(0001)-oriented wurtzite Al0.67Sc0.33N between shorted (110)-oriented molybdenum electrodes, 8 cation planes thick, ordered alloy with zigzag chains of the rarer cation, bcc Mo strained to fit the film, abrupt single-domain model, with Al in place of the metal of the electrode's first plane at its top interface, polarized away from the top interface, planes counted from the interface that the polarization points away from by r²SCAN+rVV10 (remark: not checked against measurements; an electrode reconstructed) => density of states at the Fermi level in cation plane 1 0.044 per eV per cation, density of states at the Fermi level in cation plane 2 0.0033 per eV per cation, density of states at the Fermi level in cation plane 3 0.00090 per eV per cation, density of states at the Fermi level in cation plane 4 0.00015 per eV per cation, density of states at the Fermi level in cation plane 5 0.00028 per eV per cation, density of states at the Fermi level in cation plane 6 0.0013 per eV per cation
WO2Cl2 adsorbed on Si-terminated tetragonal WSi2(112) precovered with 5.6 I per nm², 1.24 nm² cell by RPBE//rev-vdW-DF2 (remark: the same calculation in rev-vdW-DF2 missed its lab check on clean surfaces; the surface itself rearranges; the layer rearranges into a lower form than its reference; an adsorbed state may be short-lived; it may split as it lands; may include a further rebuilding of the surface) => change in adsorption energy from the clean surface (positive if weaker) 2.91 eV
h-boron nitride (P63/mmc, No. 194), boron antisite on the nitrogen site, at the measured lattice, charge -1, spin 1/2, about C3v symmetry, nucleus: B with 2 N at 1.46 Å and 1 B at 1.57 Å, 1.57 Å from the atom with the most spin, mean of 3 alike by HSE06 => quadrupole coupling eQVzz/h of ¹¹B 4.42 MHz, field-gradient asymmetry η 0.63, net spin on the atom (in its Voronoi cell) 0.097 electrons, net s spin on the atom (in its PAW sphere) -0.001 electrons, net p spin on the atom (in its PAW sphere) 0.035 electrons
wurtzite Al0.75Sc0.25N with Mg on 2.08% of the cation sites and Hf on 2.08% of the cation sites, stress-free, one quasi-random Al34Sc12HfMgN48 cell, uniform polarization reversal through the layered hexagonal structure by r2SCAN (remark: not checked against measurements) => switching barrier 116.6 meV per formula unit, energy of the reversed state relative to the start, with the dopants left in place 6.9 meV per formula unit, spontaneous polarization (half the charge switched along c) 115.3 μC/cm²